Calculated properties

pristine (111) facet of Al, ordered monolayer of the thiol C11H22S (R-SH → RS* + ½ H2, R = undec-10-enyl), 3.63 molecules/nm², 1 per cell
functional: rev-vdW-DF2
number of tail bonds in the gauche conformation: 0 per cell
average number of molecule–surface bonds: 2 per molecule
average S(molecule)–Al(surface) bond distance: 2.45 Å

wurtzite GaN, Al(Ga), defect charge 0, point group C3v
functional: r2SCAN
average Al–N bond length over 4 bonds to the defect Al: 1.893 Å
total spin magnetic moment: 0 Bohr magnetons

pristine (0001) surface of hexagonal La₂O₃, ordered monolayer of the alcohol C10H5F17O (R-OH → RO* + H*, R = 1H,1H,2H,2H-perfluorodecyl, H* on a surface anion), 2.49 molecules/nm², 1 per cell
functional: rev-vdW-DF2
remark: not checked against measurements; includes a rearrangement of the surface
monolayer formation energy per molecule from the uncoated substrate and the vapor (negative values favorable): -1.64 eV
ΔE_rxn per unit area (vs uncoated surface + gas, negative if exothermic): -4.1 eV/nm²

corundum (Al₂O₃), Y(Al)-v(O) complex, total magnetic moment 1 μB for q = +1 and 0 μB for q = 0
functional: r2SCAN + one-dimensional multiphonon theory with HSE06 coupling
remark: such values missed their lab check badly, and real capture can be far faster
σp(T = 300 K) for direct multiphonon capture of a hole at a defect of charge 0: 1.4e-22 cm²